Calculated properties

formula & symmetry & case & method & remark & result \\
\hline
reaction Ru(acac)3* → Ru(CH3C(O)CC(CH3)O)(acac)2* + H* on Al-terminated RuAl(100) & - & acac: acetylacetonate & harmonic transition-state theory on r2SCAN+rVV10//rev-vdW-DF2 & the same calculation in rev-vdW-DF2 missed its lab check on barriers; a much lower path may exist & log10 of the rate constant of the forward reaction in s⁻¹ at 200 °C -11.2; log10 of the rate constant of the forward reaction in s⁻¹ at 300 °C -7.4; log10 of the rate constant of the forward reaction in s⁻¹ at 400 °C -4.6; log10 of the reactive sticking coefficient at 300 °C -0.1 \\
a-In–Ga–Zn–O with cation ratio In:Ga:Zn = 5:1:3 & - & O atom (neighbours In at 2.13 Å (which has 5 O), Zn at 2.14 Å (5 O), In at 2.19 Å (6 O), In at 2.41 Å (6 O); 3.87 Å from the defect) at interstitial H (charge -1; as H on metal; nearest metals In at 2.0 Å, In at 2.1 Å, In at 2.3 Å, Zn at 2.8 Å and Ga at 3.4 Å) & r²SCAN & such values missed their lab check; a learned potential made the glass; usually not the lowest form at this charge; the sign means little, as η is near 1 & electric quadrupole coupling constant C_Q of the O-17 nucleus -1.15 MHz; EFG asymmetry parameter η 0.91 \\
reaction AlH(acac)* → Al(acac)* + H* on Cu(111) & - & acac: acetylacetonate & RPBE//rev-vdW-DF2 & this method puts whole depositions too far uphill & reaction energy at infinite separation of the adsorbed species -0.12 eV \\
reaction CH$_{3}$CH(CH$_{3}$)O* + N$_{2}$H$_{4}$* → CH$_{3}$CH(CH$_{3}$)OH* + NH$_{2}$NH* on the N/Ti-terminated TiN(100) surface & - & - & RPBE//rev-vdW-DF2 & a lower minimum lies just before the saddle; the top lies below the separated reactants or products & activation energy relative to the separately adsorbed reactants 0.55 eV \\
elementary step C$_{2}$H$_{4}$* → 2CH$_{2}$* on Ti$_{5}$Si$_{3}$(0001) (Si/Ti-terminated) & - & - & harmonic transition-state theory on r2SCAN+rVV10//rev-vdW-DF2 & the same calculation in rev-vdW-DF2 missed its lab check on barriers; run without spin, with rev-vdW-DF2's change with spin added; the program warned about an electronic state & log10 of the rate constant of the forward reaction in s⁻¹ at 200 °C 0.1; log10 of the rate constant of the forward reaction in s⁻¹ at 300 °C 2.5; log10 of the rate constant of the forward reaction in s⁻¹ at 400 °C 4.1; common logarithm of the rate constant of the back reaction in s⁻¹ per site, at 300 °C and unit coverages -4.5; log10 of the reactive sticking coefficient at 300 °C 0.0 \\
Au2Be & I4/mmm & - & r²SCAN & not checked against measurements & ħ²ω_p² (Drude, E ∥ a) 73.8 eV²; ħ²ω_p² (Drude, E ∥ c) 78.1 eV² \\
gaseous MeSO3H⁺ & - & doublet, cation of: methanesulfonic acid & ωB97X-D3(BJ) & - & bond length between C and H 1.093 Å; C–S distance 1.733 Å; length of the shortest S-O bond 1.464 Å; max. S-O bond distance 1.529 Å; bond length between O and H 0.980 Å \\
wurtzite-type GaN with scandium substituted on 41.7% of the cation sites & - & stress-free, single Ga$_{28}$Sc$_{20}$N$_{48}$ special quasirandom structure, lowest-barrier path found without constraints for polarization reversal in 48 formula units & r²SCAN & not checked against measurements & barrier height for polarization switching 72.4 meV per formula unit \\
gaseous NbCl5(AsH3) & - & name: (arsine)pentachloroniobium & ωB97M-V//ωB97X-D3(BJ) & DFT may falsely share the charge between the ion's pieces & cation total energy change from the neutral's equilibrium geometry to its own (a weakly bound complex of fragments) -1.14 eV \\
the reaction SiH2I* → SiH2* + I* on Si-terminated TaSi2(10-12) & - & - & harmonic transition-state theory on optB88-vdW//rev-vdW-DF2 & the same calculation in rev-vdW-DF2 missed its lab check on barriers & log10 of the rate constant of the forward reaction in s⁻¹ at 200 °C 9.3; log10 of the rate constant of the forward reaction in s⁻¹ at 300 °C 9.9; log10 of the rate constant of the forward reaction in s⁻¹ at 400 °C 10.3 \\
dangling bond of a carbon antisite (top-layer silicon site, bonded to three carbon atoms) near the polar-face 4H-SiC–SiO$_{2}$ interface of model 4 & - & 0.9 Å into the 4H-SiC from interface 1, the Si face, (0001), of 4H-SiC against SiO2, total charge 0, reaction: C• + HCl → C-Cl + H & r2SCAN+rVV10 & one path at one site in one model; not checked against measurements & forward activation energy 1.33 eV; reverse activation energy 0.07 eV; energy of reaction (final minus initial state) 1.26 eV \\
CH$_{2}$CCC on the (10$\bar{1}$5) surface of ruthenium & - & - & rev-vdW-DF2 & - & minimum adsorbate–surface C–Ru distance 1.99 Å; longest intra-adsorbate C-C bond length 1.41 Å; maximum C-H bond length within the adsorbate 1.10 Å \\